Simulation summary

According to r2SCAN, a Zn atom (bonded to 4 O; 3.35 Å from the defect) at interstitial H (charge -1; as a hydroxyl; nearest metals Zn at 2.5 Å, Ga at 2.6 Å, Zn at 2.6 Å, Ga at 2.8 Å and In at 2.8 Å) in non-crystalline InGaZnO4 formed by cooling at 270 kelvin per picosecond (remark: such values missed their lab check; a learned potential made the glass; it may ionize in a larger cell; metals trap two of the electrons, and in HSE06 such forms are almost never as stable as charge +1) has a zinc-67 quadrupolar coupling C_Q of 19.2 MHz and a η_Q of 0.71.